- tetragonal ZnGa₂Al (P4/mmm, #123): r2SCAN ρλ along the worst axis 6.29 ×10⁻¹⁶ Ω m²
- rhombohedral Bi₆SeO₁₂ (R3̄, #148): r2SCAN m_h* (ab plane) 1.6 m0, m*_h,∥c 1.2 m0
- BaW2O4(PO4)2 (P21/c): r2SCAN E above hull 0.0 meV atom⁻¹, cohesive energy 6.01 eV/atom, ρ_calc 5.46 g/cc, ΔE_f with SOC -2.538 eV/atom
- monoclinic KLaCr₂O₈ (P2₁/c, #14): r²SCAN shifted to the HSE06 gap threshold energy for direct absorption of 1 per micrometer 4.17 eV, calculated absorption onset energy minus bandgap 0.07 eV, threshold energy for direct absorption of 10 per micrometer 4.34 eV, direct absorption coefficient at 589 nm 0.00 per μm, ideal solar cell efficiency for a 0.5 μm thick absorber with direct absorption only 0.0 %
- BiInSe2 (C2/m): r²SCAN+rVV10 onset of interband transitions 0.68 eV, solar absorptance of an opaque sample 64 %, T_lum (film thickness 10 nm) 38 %, spectral extent of optical hyperbolicity 0.00 eV, average interband ε₂ between 800 and 2500 nm 2.9
- rhombohedral KNa₂BiBr₆ (R3, #146): r²SCAN+rVV10 average Bader charge of K 0.85 e, average Bader charge of Na 0.87 e, average Bader charge of Bi 1.55 e, average Bader charge of Br -0.69 e
- Y6SnSb2Te3 (C2/m): r²SCAN+rVV10 elastic constant C11 147 GPa, elastic constant C12 20.0 GPa, elastic constant C13 23.7 GPa, elastic constant C22 114 GPa, elastic constant C23 59.6 GPa, elastic constant C33 108 GPa
- Fe2Co (P4/mmm): r2SCAN ε_1 at 633 nm 0.27, imaginary part of the dielectric constant at a wavelength of 633 nm 20
- tetragonal Ru₄PdAl₅ (P4/mmm, #123): r2SCAN mean Bader basin volume V_Bader of Ru 22.0 Å³, mean Bader basin volume V_Bader of Pd 20.6 Å³, mean Bader basin volume V_Bader of Al 5.2 Å³
- monoclinic CePuBr₆ (C2/m, #12): r²SCAN+rVV10 heat of formation -1.98 eV/atom
- orthorhombic CaGdCuSe₂S (Cmcm, #63): r2SCAN net spin moment 0.00 μ_B/atom
- hexagonal LiTb₅Sn₃ (P6₃/mcm, #193): r2SCAN average interband ε₂ between 800 and 2500 nm 20
- monoclinic Bi₃SbTe₆ (P2₁/m, #11): r²SCAN+rVV10 bulk modulus K 26 GPa
- Na2TmWO4(PO4) (Ibca): r²SCAN shifted to the HSE06 gap (remark: 4f levels left out) threshold energy for direct absorption of 1 per micrometer 6.52 eV, calculated absorption onset energy minus bandgap 0.05 eV, threshold energy for direct absorption of 10 per micrometer 6.79 eV, direct absorption coefficient at 589 nm 0.00 per μm, ideal solar cell efficiency for a 0.5 μm thick absorber with direct absorption only 0.0 %
- orthorhombic Nb₆Si₅ (Ibam, #72): r2SCAN elastic constant C11 362 GPa, elastic constant C12 134 GPa, elastic constant C13 114 GPa, elastic constant C22 390 GPa, elastic constant C23 94.3 GPa, elastic constant C33 343 GPa
- Sc2TiPt9 (P4/mmm): r2SCAN ω_p 3.88 eV, rms band velocity at the Fermi level 4.02 ×10⁵ m/s, ρ_0λ product 15.2 ×10⁻¹⁶ Ω m², minimum plasma energy ħω_p 3.70 eV, ħω_p (max) 3.97 eV, ρλ product along the best axis 14.6 ×10⁻¹⁶ Ω m²
- orthorhombic Ba₂MnS₄ (Pnma, #62): HSE06 calculated spin-resolved band gap (one channel) 3.03 eV
- columbite-type FeTa₂O₆: r²SCAN+U depth of the other spin channel's band edge below the valence band maximum 1.26 eV, opposite-spin conduction band edge above the CBM 0.20 eV
- tetragonal TaVGe (P4/nmm, #129): r2SCAN interband imaginary permittivity ε″ at 0.5 eV 110, interband imaginary permittivity ε″ at 0.75 eV 50, interband imaginary permittivity ε″ at 1 eV 28, interband imaginary permittivity ε″ at 1.25 eV 27, interband imaginary permittivity ε″ at 1.5 eV 24, interband imaginary permittivity ε″ at 2 eV 26
- triclinic Mg₂Ag₄Ga (P1, #1): r2SCAN orbital-resolved DOS at E_F for Ag 4d (eV⁻¹ per Ag atom) 0.039, orbital-resolved DOS at E_F for Ga 4s (eV⁻¹ per Ga atom) 0.085, orbital-resolved DOS at E_F for Ga 4p (eV⁻¹ per Ga atom) 0.53
- CsGa7 (R-3m): r2SCAN ρλ along the worst axis 213 ×10⁻¹⁶ Ω m²
- rhombohedral Pd₃Ga₂S₂ (R3̄m, #166): r2SCAN ε_1 at 633 nm -0.60, imaginary part of the dielectric constant at a wavelength of 633 nm 9.8
- monoclinic Ag₂Ga₂SeS₃ (C2, #5): r2SCAN valence-band separation E_v1 − E_v2 0.16 eV
- tetragonal Mg₄Pt₃Zn (I4/mmm, #139): r2SCAN ε_1 at 633 nm -15, imaginary part of the dielectric constant at a wavelength of 633 nm 13
- orthorhombic Tm₃Rh₃Ga₈ (Immm, #71): r2SCAN DOS at the Fermi level 0.50 per eV per atom
- TcO2F (Imma): r2SCAN DOS at the Fermi level 0.44 per eV per atom
- monoclinic BaAsS₂ (C2, #5): r²SCAN+rVV10 heat of formation -1.32 eV/atom
- trigonal KPbCeBr₆ (P3̄1c, #163): r²SCAN+U shifted to the HSE06 gap ordinary refractive index at 589 nm 1.74, index of refraction for c-polarized light (589 nm) 1.70
- high-temperature clinoenstatite (MgSiO₃) (C2/c, #15): r2SCAN bulk modulus K 120 GPa; vs experiment: bulk modulus = 104 GPa (clinoenstatite HP-C2/c, high-pressure phase)
- tetragonal NiRhIrPd (P4mm, #99): r2SCAN atomic volume 13.4 Å³ per atom
- K2NaNpF6 (P21/c): r²SCAN shifted to the HSE06 gap index of refraction at 7° to the a-axis for a wavelength of 589 nm 1.47, refractive index at 589 nm for light polarized nearly perpendicular to the ab plane 1.48, index of refraction for b-polarized light (589 nm) 1.49
- cubic Bi₂ZnS₄ (Fd3̄m, #227): r²SCAN+rVV10 heat of formation -0.51 eV/atom